Calculated properties

crystal, symmetry, case, functional, remark, A_iso(²⁹Si) [MHz], A_dip(²⁹Si) (A∥ = A_iso + 2A_dip) [MHz]
silicon, -, "Be_Si, charge -1, spin 1/2, about C3v symmetry, nucleus: Si with 3 Si at 2.36 Å and 1 Be at 2.37 Å, with the most spin", PBEsol on HSE06 geometries, probably depends on the cell's size; the isotropic part lacks core polarization, -69.1, -15.9
alpha-quartz silica, P3221, "F_i-Ge_Si, charge 0, spin 1/2, about C1 symmetry, nucleus: Si with 4 O at 1.60 to 1.67 Å, 1.67 Å from the atom with the most spin", r2SCAN on HSE06 geometries, "HSE06, which gave the structure, may spread the hole too far; the isotropic part lacks core polarization", 26.0, -0.57
beta-silicon nitride, P63/m, "Ta_i, charge +2, spin 3/2, about S6 symmetry, nucleus: Si with 4 N at 1.73 to 1.74 Å, 5.76 Å from the atom with the most spin, mean of 6 alike", DD-PBE0 on HSE06 geometries, the isotropic part lacks core polarization, -0.32, -0.10
4H-silicon carbide, P63mc, "Ni_Si, 4H polytype, charge -1, spin 3/2, on the hexagonal site of Si, about C3v symmetry, nucleus: Si with 4 C at 1.85 to 1.90 Å, 3.08 Å from the atom with the most spin, mean of 3 alike", DD-PBE0 on HSE06 geometries, the isotropic part lacks core polarization, -0.91, -0.56
zincblende SiGe, -, "Si_i, an ordered alloy, charge +1, spin 1/2, about C1 symmetry, nucleus: Si with 4 Ge at 2.38 to 2.40 Å, 3.47 Å from the atom with the most spin", r2SCAN on HSE06 geometries, this charge is never the stable one; sensitive to the k-mesh; the isotropic part lacks core polarization, -20.3, -0.84
sinoite (disilicon dinitride oxide), -, "Ti_Si, charge -2, spin 1, about C1 symmetry, nucleus: Si with 3 N at 1.64 to 1.75 Å and 1 O at 1.65 Å, 3.13 Å from the atom with the most spin", DD-PBE0 on HSE06 geometries, this charge is never the stable one; the ground state is unsure; the isotropic part lacks core polarization, -15.2, 0.50